Within spin-polarised G0W0@HSE06 (with r2SCAN+U's spin-orbit coupling added), triclinic B6O12Tc in P-1 (start: HSE06) is found to have a band gap by G0W0 from HSE06 with spin-orbit coupling of 2.36 eV, a splitting of the conduction edge between the spins by G0W0 from HSE06 with spin-orbit coupling of 0.36 eV and a margin from the conduction edge up to the lowest empty d level by G0W0 from HSE06 with spin-orbit coupling of 0.00 eV. monoclinic GaLa2NiO6 in P21/c (start: HSE06) was studied in spin-polarised G0W0@HSE06 (with PBEsol+U's spin-orbit coupling added), where its band gap by G0W0 from HSE06 with spin-orbit coupling equals 1.92 eV, its splitting of the conduction edge between the spins by G0W0 from HSE06 with spin-orbit coupling equals 0.18 eV and its margin from the conduction edge up to the lowest empty d level by G0W0 from HSE06 with spin-orbit coupling equals 0.00 eV.